1. rock-salt BaS (space group Fm-3m), (110) facet, 6.7-Å-thick slab: HSE06 ionization potential 3.99 eV [experiment: BaS (cubic, Fm-3m): ionisation energy = 4.9 eV (298 K, photoelectric threshold)]
2. AlP, (110) film, about 10 Å thick: PBE ionization potential 5.73 eV
3. PtZrSn2S8, freestanding sheet: PBEsol ionization potential 6.46 eV
4. Sn4Se5S3 (space group Cm), freestanding sheet, 1L: PBE+D3 (remark: doubtful) ionization potential 6.22 eV
5. TiS3 (space group P21/m), freestanding sheet, 3 ML: r2SCAN+D3(BJ) ionization potential 5.58 eV
6. wurtzite CdTe, (10-10) facet, 16.1-Å-thick slab: PBE0@PBE ionization potential 6.12 eV [experiment: CdTe (F-43m): ionisation energy = 5.78 eV]
7. CsCl, (001) thin film, thickness: approx. 14 Å: PBEsol ionization potential 5.82 eV
8. NbS2Cl2 (space group C2/m), sheet, 1 layer: HSE06@PBE ionization potential 5.97 eV
9. Hg2STe (space group R3m), (11-20) facet, 4.4-Å-thick slab: PBEsol ionization potential 5.27 eV
10. c-BN, (110) facet, 11.5-Å-thick slab: r2SCAN ionization potential 6.89 eV
11. Ge2CO2 (space group I-4m2), freestanding sheet, 3 ML: r2SCAN+D3(BJ) ionization potential 7.75 eV
12. MgGeN2 (space group P3m1), (11-20) facet, 4.8-Å-thick slab: HSE06@PBE ionization potential 6.07 eV
13. A-La2O3, (0001) facet, 12.1-Å-thick slab: PBE ionization potential 5.56 eV
14. β-GaS (space group P63/mmc), freestanding sheet, 1L: PBE0@PBE ionization potential 7.10 eV [experiment: GaS (P63/mmc): ionisation energy = 6.5 eV]
15. Pb2SO, freestanding sheet: PBE ionization potential 4.13 eV
16. WS2, freestanding sheet: LDA ionization potential 5.93 eV
17. InGaTe5 (space group I-4), (100) surface, 11.9 Å film: PBEsol ionization potential 5.35 eV
18. AlBN2 (space group P3m1), (11-20) facet, 4.3-Å-thick slab: LAK ionization potential 5.15 eV
19. MoWS2O2, freestanding sheet: TPSS ionization potential 5.56 eV
20. Al4P3N, freestanding sheet: RPBE ionization potential 5.15 eV
21. ZrO2 (space group P42/nmc), (100) surface, 5.4 Å film: LDA ionization potential 5.06 eV
22. SiGeO4 (space group Cmmm), (100) surface, 6.1 Å film: optB88-vdW ionization potential 8.33 eV
23. monoclinic KO3Cl (space group P21/m), (010) facet, 5.6-Å-thick slab: LDA ionization potential 7.02 eV
24. InAgTe2 (space group P-421m), (100) surface, 14.7 Å film: r2SCAN+D3(BJ) ionization potential 5.35 eV